| formula | case | method | remark | result |
|---|---|---|---|---|
| amorphous SiO2 dried to 1.4 free OH per nm², with strained Si atoms exposed | MoCl5 adsorbed on a full inhibitor layer of (dimethylamino)trimethylsilane (bound by SiMe3(NMe2) → SiC3H9* + C2H6N*; 0.7 per nm²), 1.45 nm² cell | transition-state theory on rev-vdW-DF2//r2SCAN+rVV10 | not checked against measurements; one patch of a glass that a learned potential made; the slab has a lower form; with estimated vibrations | Arrhenius desorption activation energy of the intact molecule at 400 °C 0.68 eV; log10(k_des/s⁻¹) for molecular desorption at 250 °C 9.9; log10(k_des/s⁻¹) for molecular desorption at 400 °C 11.4; log10(k_des/s⁻¹) for molecular desorption at 550 °C 12.3 |
| clean W(110) surface | butanal adsorbed, 1.13 nm² cell | transition-state theory on rev-vdW-DF2//r2SCAN+rVV10 | this method missed its lab check on desorption | Arrhenius desorption activation energy of the intact molecule at 250 °C 2.34 eV; log10(k_des/s⁻¹) for molecular desorption at 150 °C -9.1; log10(k_des/s⁻¹) for molecular desorption at 250 °C -3.8; log10(k_des/s⁻¹) for molecular desorption at 350 °C -0.2; log10(k_des/s⁻¹) for molecular desorption at 450 °C 2.4 |
| clean Ru(0001) surface | tetrakis(dimethylamido)titanium adsorbed on a full inhibitor layer of acetylacetone (enol) (bound by Hacac → C5H7O2* + ½ H2; 2.5 per nm²), less one molecule per cell,, 1.57 nm² cell | transition-state theory on optB88-vdW//r2SCAN+rVV10 | not checked against measurements; with estimated vibrations | Arrhenius desorption activation energy of the intact molecule at 250 °C 0.95 eV; log10(k_des/s⁻¹) for molecular desorption at 150 °C 7.4; log10(k_des/s⁻¹) for molecular desorption at 250 °C 9.6; log10(k_des/s⁻¹) for molecular desorption at 350 °C 11.1 |
| amorphous Al2O3 with 7.2×10¹⁴ OH/cm² | MoO2Cl2 adsorbed on a full inhibitor layer of methanesulfonic acid (bound by MeSO3H + OH* → CH3SO3* + H2O; 3.6 per nm²), 1.11 nm² cell | transition-state theory on ωB97M-V//r2SCAN+rVV10 | not checked against measurements; one patch of a glass that a learned potential made; the slab has a lower form; with estimated vibrations | Arrhenius desorption activation energy of the intact molecule at 400 °C 0.83 eV; log10(k_des/s⁻¹) for molecular desorption at 250 °C 9.2; log10(k_des/s⁻¹) for molecular desorption at 400 °C 11.0; log10(k_des/s⁻¹) for molecular desorption at 550 °C 12.2 |
| β-Si3N4(0001) with 6.0 OH and 6.0 NH per nm² | HfCl4 adsorbed on a full inhibitor layer of bis(dimethylamino)dimethylsilane (bound by SiMe2(NMe2)2 + H* → SiC4H12N* + C2H7N; 2.0 per nm²), 1.50 nm² cell | transition-state theory on optB88-vdW//r2SCAN+rVV10 | not checked against measurements; the slab has a lower form; with estimated vibrations | Arrhenius desorption activation energy of the intact molecule at 250 °C 0.85 eV; log10(k_des/s⁻¹) for molecular desorption at 150 °C 7.9; log10(k_des/s⁻¹) for molecular desorption at 250 °C 9.9; log10(k_des/s⁻¹) for molecular desorption at 350 °C 11.2 |